Computed values

formula; symmetry; system; method; remark; result
an isolated pair of neutral Xe and Pb atoms; -; lowest electronic state found, relative to the separate atoms; scalar-relativistic MP2; not checked against measurements; "E_int at R = 0.45 Å 6580.1 eV; E_int at R = 0.5 Å 4798.4 eV; E_int at R = 0.6 Å 2701.1 eV; E_int at R = 0.7 Å 1582.8 eV; E_int at R = 0.8 Å 977.1 eV; E_int at R = 0.9 Å 619.4 eV"
Nb(CO)2* → Nb(CO)* + CO* on Si-terminated NbSi2(10-12); -; -; RPBE//rev-vdW-DF2; the barrier may be too low, as DFT didn't follow the whole path; barrier height from the adsorbed reactant to the transition state 0.70 eV
NaTl-type LiCd; Fd-3m; r2SCAN structure; r2SCAN with spin–orbit coupling + Boltzmann transport with a constant mean free path; not checked against measurements; "orbital magnetoresistance with the field perpendicular to the current (three-axis average, field × mean free path = 100 T nm) 0.45 %; orbital magnetoresistance with the field perpendicular to the current (three-axis average, field × mean free path = 1000 T nm) 19 %; orbital LMR at B × MFP = 100 T nm (mean of three axes) 0.25 %; orbital LMR at B × MFP = 1000 T nm (mean of three axes) 10 %"
clean Mo(110); -; "reaction MoO2Cl2 → MoOCl2* + O* at a full inhibitor layer of 1-hexyne (bound by BuCCH → C6H9* + ½ H2; 5.9 per nm²), less one molecule per cell,, cell footprint 1.54 nm²"; r2SCAN+rVV10; "not checked against measurements; from a constrained structure, not a true saddle; other bonds change too; the top may be a constrained point on the way into the layer"; "transition-state energy referenced to the reactants at infinite separation -0.36 eV; TS energy on the inhibited surface relative to that on the uninhibited surface, each at its best site 4.80 eV"
Al(dmap)Cl adsorbed on Al-terminated θ-CuAl2(001); -; dmap: 1-dimethylamino-2-propoxide; optB88-vdW//rev-vdW-DF2; the same calculation in rev-vdW-DF2 missed its lab check; formation energy (against Al(s), CH4(g), H2O(g), NH3(g), HCl(g) and H2(g)) -0.04 eV
pristine Mo(110) against a methylated amorphous SiO2 model of SiOCH bearing 2.8 Si-CH3 and 1.4 OH groups per nm²; -; initial uptake of bis(ethylbenzene)molybdenum with no inhibitor, precursor gas at 10 Pa; transition-state theory on optB88-vdW//r2SCAN+rVV10 (no better than guessing on published processes); "r2SCAN+rVV10 missed its lab check on sticking probabilities; first steps on ideal surfaces, not a film's selectivity; one patch of a glass that a learned potential made; the slab may have a lower form; this approach missed its lab check on selectivity; uptake on Mo(110) may be too high; uptake on SiOCH may be too low"; log10 of the Mo(110)/SiOCH uptake rate ratio at 150 °C 10.4
NiSi(010) surface step HCHO(ad) → CH2(ad) + O(ad) (Ni/Si-terminated, cell edges b < a < c); -; -; optB88-vdW//rev-vdW-DF2; not checked against measurements; surface reaction energy ΔE, each adsorbate in its own cell -1.05 eV
tetragonal (P42/nmc) HfO2 with Mg on 6.25% of the cation sites and compensating vacancies on 3.12% of the O sites; -; clamped to the polar phase's (111) plane at +2% biaxial strain, in its own lowest orientation, one quasi-random Hf30Mg2O62 cell; DFT-r2SCAN; "not checked against measurements; the tetragonal cell is distorted, and is tetragonal only on average"; mean electronic dielectric constant 4.57
isolated neutral H–Cl atom pair; -; lowest-energy state found, with respect to the isolated atoms; scalar-relativistic r2SCAN; not checked against measurements; "E_int at R = 0.05 Å 3523.2 eV; E_int at R = 0.07 Å 2260.0 eV; E_int at R = 0.1 Å 1353.8 eV; E_int at R = 0.125 Å 955.0 eV; E_int at R = 0.15 Å 706.2 eV; E_int at R = 0.2 Å 427.8 eV"
clean Co(0001); -; "surface Co atom (bonded to H and 9 Co, and to Si of the adsorbate; 0.1 Å above the adsorbate-free surface's top heavy atom) beside reacted SiH(NMe2)3 (split into C6H18N3Si (on Co) and H (on Co)), adsorbate coverage of 1.19 per nm²"; r2SCAN ΔSCF on r2SCAN+rVV10 geometries; "its lab check passed, but had no case like this; its calibration, in a metal, may not carry over; other products may be lower; about the mean of a spin-split line"; cobalt 2p3/2 electron binding energy below the Fermi level after calibration against a single experimental peak 778.42 eV
layered hexagonal GaN doped with 25 cat% Sc, held flat; -; Ga36Sc12N48 SQS supercell, one configuration, coherent with wurtzite (0001) at +1% biaxial strain; r2SCAN+rVV10; -; "V/N_cation 22.64 Å3; axial ratio c/a 1.455; in-plane film stress, averaged over the two in-plane directions (tensile > 0) -14.9 GPa"
gaseous CuBr2⁻; -; singlet, anion of: copper dibromide; ωB97X-D3(BJ); -; "distance between the central Cu atom and a coordinating Br atom 2.277 Å; Br-Cu-Br bond angle 180 °"
OH-terminated amorphous HfO2 (6.7 OH nm⁻²); -; "reaction C3H9OSi* + H2 → C3H10OSi + H* at a full inhibitor layer of (dimethylamino)trimethylsilane (bound by SiMe3(NMe2) + H* → SiC3H9* + C2H7N; 2.5 per nm²), surface cell area 1.19 nm², p = 10 Pa"; transition-state theory on HSE06-D3(BJ)//r2SCAN+rVV10; "r2SCAN+rVV10 missed its lab check on layers' densities and losses; one patch of a glass that a learned potential made"; "Arrhenius activation energy referenced to the adsorbed state at 250 °C 1.66 eV; log k (base 10, k in s⁻¹) for the surface reaction from the adsorbed state at 250 °C -5.7; log10 of the back-reaction rate constant in s⁻¹ at 250 °C 12.1; log10 of the reactive sticking coefficient at 250 °C -18.4"
(10-10) 180° domain wall in wurtzite BN; -; zigzag polarity-inversion boundary (IDB*), +2% strain along both axes perpendicular to the polar axis; DFT-PBEsol; not checked against measurements; "EDW 751 mJ/m²; DW migration barrier (whole wall, one step) 1532.6 mJ/m²; polarization change across the domain wall 413.5 μC cm⁻²"
adsorption structure of CHF3 on unterminated cubic TaN(100), distorted; -; molecular adsorption, coverage 0.65 nm⁻²; rev-vdW-DF2; "the thin slab distorts; the surface is metastable, as it has a lower form"; shortest F-Ta bond length between adsorbate and surface 2.54 Å
fluorinated bixbyite Y2O3(111), with 3.1 F per nm²; -; reaction Y* + 3 F* + 3 Al(CH3)3(g) → Y vacancy + Y(CH3)3(g) + 3 AlF(CH3)2(g) at a top Y atom (originally bonded to 3 O and 3 F), 1.94 nm² cell; HSE06-D3(BJ)//r2SCAN+rVV10; r2SCAN+rVV10 missed its lab check on which materials etch; energy of the overall reaction per atom removed 10.39 eV